Simulation summary

compound & theory & remark & result & expt. \\
\hline
Cd(10$\bar{1}$0)/BeTe(110) stack & r2SCAN+rVV10 with HSE06 band edges & this method failed a lab check: a barrier's change between two metals on one substrate & electron barrier 1.29 eV; hole barrier 1.09 eV & - \\
Ir(100)/HfSiO$_{4}$(101) stack & r2SCAN+rVV10 with HSE06 band edges & this method failed a lab check: a barrier's change between two metals on one substrate & electron barrier 4.02 eV; hole barrier 3.27 eV & - \\
NbAs(001)/rhombohedral GeTe(11$\bar{2}$0) stack & r2SCAN+rVV10 with HSE06 band edges & this method failed a lab check: a barrier's change between two metals on one substrate & electron barrier 0.659 eV & - \\
P63/mmc Ru(10-10) on I4/mmm SnF4(001) & r2SCAN+rVV10 with HSE06 band edges & this method failed a lab check: a barrier's change between two metals on one substrate & electron barrier 0.0147 eV; hole barrier 5.53 eV & - \\
Ir on In$_{2}$AsP(001) & r2SCAN with HSE06 band edges & this method failed a lab check: a barrier's change between two contacts on one III–V crystal; this method failed a lab check: a barrier's change between two nitrides or other such compounds on Si or Ge & electron barrier 0.108 eV; hole barrier 0.643 eV & - \\
Fm-3m TaC(100) on F-43m BeSe(100) & r2SCAN+rVV10 with HSE06 band edges & this method failed a lab check: a barrier's change between two metals on one substrate & electron barrier 1.90 eV; hole barrier 1.44 eV & - \\
Be(0001)/MgO(100) stack & r2SCAN+rVV10 with HSE06 band edges & this method failed a lab check: a barrier's change between two metals on one substrate & electron barrier 4.31 eV; hole barrier 2.38 eV & - \\
Tl(0001)/TiO$_{2}$(100) [P4$_{2}$/mnm] stack & r2SCAN+rVV10 with HSE06 band edges & this method failed a lab check: a barrier's change between two metals on one substrate & electron barrier 0.457 eV; hole barrier 2.92 eV & - \\
Ta(110) on MgO(110) (rock salt structure) & r2SCAN+rVV10 with HSE06 band edges & - & electron barrier 2.39 eV & - \\
PdSb$_{2}$(100)/KH(100) stack & r2SCAN+rVV10 with HSE06 band edges & this method failed a lab check: a barrier's change between two metals on one substrate & electron barrier 3.71 eV; hole barrier 0.792 eV & - \\
ScSi on BP(110) & r2SCAN with HSE06 band edges & this method failed a lab check: a barrier's change between two contacts on one III–V crystal; this method failed a lab check: a barrier's change between two nitrides or other such compounds on Si or Ge & electron barrier 1.35 eV; hole barrier 0.597 eV & - \\
PdTe$_{2}$(0001)/HgF$_{2}$(111) stack & r2SCAN+rVV10 with HSE06 band edges & this method failed a lab check: a barrier's change between two metals on one substrate & electron barrier 0.0124 eV; hole barrier 2.47 eV & - \\
Mg(0001)/1L WSSe (Se side down) & r2SCAN+rVV10 with HSE06 band edges & this method failed a lab check: a barrier's change between two contacts, against spectra & electron barrier 0.642 eV; hole barrier 1.29 eV & - \\
Sc(0001) in contact with Sc$_{2}$O$_{3}$(110) (bixbyite type) & r2SCAN+rVV10 with HSE06 band edges & - & electron barrier 1.01 eV & - \\
Ba$_{2}$Nb$_{5}$O$_{9}$(001)/cubic C(111) stack, lattice match 2 & r2SCAN+rVV10 with HSE06 band edges & this method failed a lab check: a barrier's change between two metals on one substrate & electron barrier 3.78 eV; hole barrier 1.52 eV & - \\
Bi(0001)/1L PtS$_{2}$ & r2SCAN+rVV10 with HSE06 band edges & this method failed a lab check: a barrier's change between two contacts, against spectra & electron barrier 0.492 eV; hole barrier 2.16 eV & - \\
Ti(10$\bar{1}$1)/ilmenite-type CaSnO$_{3}$(01$\bar{1}$2) stack & r2SCAN+rVV10 with HSE06 band edges & this method failed a lab check: a barrier's change between two metals on one substrate & electron barrier 0.527 eV; hole barrier 4.28 eV & - \\
P63/mmc Ti(10-11) on I-42d AgInS2(103) & r2SCAN+rVV10 with HSE06 band edges & this method failed a lab check: a barrier's change between two metals on one substrate & electron barrier 0.0186 eV; hole barrier 1.44 eV & - \\
MgB$_{2}$(10$\bar{1}$1)/BiFeO$_{3}$(11$\bar{2}$0) stack & r2SCAN+rVV10 with HSE06 band edges & this method failed a lab check: a barrier's change between two metals on one substrate & electron barrier 0.803 eV; hole barrier 2.58 eV & - \\
WN(10$\bar{1}$2)/Cu$_{3}$TaSe$_{4}$(100) stack & r2SCAN+rVV10 with HSE06 band edges & this method failed a lab check: a barrier's change between two metals on one substrate & electron barrier 1.34 eV; hole barrier 1.06 eV & - \\
monolayer PtTe2 on Mo(111) & r2SCAN+rVV10 with HSE06 band edges & the sheet didn't stay whole; this method failed a lab check: a barrier's change between two contacts, against spectra & electron barrier 1.21 eV; hole barrier -0.560 eV & - \\
HoRh(110)/Rb$_{2}$O(110) stack, lattice match 2 & r2SCAN+rVV10 with HSE06 band edges & this method failed a lab check: a barrier's change between two metals on one substrate; 4f levels left out & electron barrier 0.208 eV; hole barrier 2.54 eV & - \\
Al(110)/SrHfO$_{3}$(001) stack, lattice match 3 & r2SCAN+rVV10 with HSE06 band edges & this method failed a lab check: a barrier's change between two metals on one substrate & electron barrier 1.68 eV; hole barrier 4.06 eV & - \\
Al on ZnS(001) & r2SCAN with HSE06 band edges & this method failed a lab check: a barrier's change between two contacts on one III–V crystal; this method failed a lab check: a barrier's change between two nitrides or other such compounds on Si or Ge & electron barrier 0.888 eV; hole barrier 2.47 eV & Al on ZnS: Schottky barrier for electrons 0.8 eV (298 K, vacuum-cleaved surface, photoresponse) \\
Pm-3m ScPt3(100) on Fm-3m CaS(100), fit 2 & r2SCAN+rVV10 with HSE06 band edges & this method failed a lab check: a barrier's change between two metals on one substrate & electron barrier 1.29 eV; hole barrier 2.10 eV & - \\
CoSi$_{2}$ on Si(001) & r2SCAN with HSE06 band edges & - & electron barrier 0.611 eV; hole barrier 0.508 eV & CoSi2 on Si: Schottky barrier for electrons 0.64 eV (300 K, n-type), Schottky barrier for holes 0.43 eV (low-doped p-type) \\
PtCoO$_{2}$(0001)/Ca$_{4}$Bi$_{2}$O(001) stack & r2SCAN+rVV10 with HSE06 band edges & this method failed a lab check: a barrier's change between two metals on one substrate & electron barrier 0.217 eV; hole barrier 0.706 eV & - \\
Ru(10$\bar{1}$1)/1L WSe$_{2}$ & r2SCAN+rVV10 with HSE06 band edges & this method failed a lab check: a barrier's change between two contacts, against spectra & electron barrier 0.887 eV; hole barrier 0.863 eV & - \\
LaPt$_{2}$(100)/BeTe(100) stack, lattice match 2 & r2SCAN+rVV10 with HSE06 band edges & this method failed a lab check: a barrier's change between two metals on one substrate & electron barrier 1.02 eV; hole barrier 1.37 eV & - \\
Ag(100)/MgF$_{2}$(100) stack & r2SCAN+rVV10 with HSE06 band edges & this method failed a lab check: a barrier's change between two metals on one substrate & electron barrier 2.36 eV; hole barrier 7.27 eV & - \\
Pd$_{5}$B$_{2}$(100)/WSe$_{2}$(0001) stack & r2SCAN+rVV10 with HSE06 band edges & this method failed a lab check: a barrier's change between two metals on one substrate & electron barrier 0.599 eV; hole barrier 0.816 eV & - \\
TaSi$_{2}$ on BP(110) & r2SCAN with HSE06 band edges & this method failed a lab check: a barrier's change between two contacts on one III–V crystal; this method failed a lab check: a barrier's change between two nitrides or other such compounds on Si or Ge & electron barrier 1.36 eV; hole barrier 0.590 eV & - \\